Simulation summary

We ran PBEsol on PuOs₂Ge₂ (I4/mmm) and found that its a-axis lattice constant is 4.146 angstrom, its unit-cell edge length c is 10.12 angstrom, its crystallographic density Dx is 14.69 g/cm^3 and its average distance from each atom to its closest neighbor is 2.590 angstrom.

When MoMn₂Al₅ (I4/mmm) is calculated with HSE06, the net magnetic moment μ is 0.85 Bohr magnetons per atom.

When CoPd₃ (Cmmm) is calculated with WC, the net magnetic moment μ is 0.74 Bohr magnetons per atom. Measurements on CoPd3 (phase not stated) find a saturation moment per atom of 0.84 μB.

We ran PBEsol on MnPdNiGa (I4̄m2) ((001) in-plane biaxial strain of +2%) and found that its a-axis lattice constant is 3.891 angstrom, its unit-cell edge length c is 6.893 angstrom, its crystallographic density Dx is 9.220 g/cm^3, its average distance from each atom to its closest neighbor is 2.599 angstrom, its minimum first-shell distance around Ga is 2.599 angstrom and its longest Ga–neighbour distance in the first coordination sphere is 2.752 angstrom.

When Fe₈Co₃Pt₂Ni₃ (Amm2) is calculated with r2SCAN, the net magnetic moment μ is 1.93 Bohr magnetons per atom.

We ran PBEsol on Be₃Zn₄S₅Se₂ (R3m) and found that its effective mass of electrons is 0.23 mₑ.

When NbCo2Ge (Fm-3m) is calculated with rMGGAC, the DOS within ~0.2 eV of EF is 0.342 states/eV per atom, the average band velocity magnitude at EF is 4.139 10⁵ m/s, the spin polarization near EF is 88.63 % and the largest atomic spin magnetic moment is 1.465 μB.

When MgZnSe2 (I-42d) is calculated with SevenNet-0 (machine-learned potential), the elastic stiffness constant C44 is 27.80 GPa, the Poisson's ratio (Hill) is 0.332, the longitudinal sound velocity vl (polycrystalline) is 4.346 km/s, the polycrystalline shear wave velocity is 2.181 km/s and the θD from elastic constants is 248.1 K.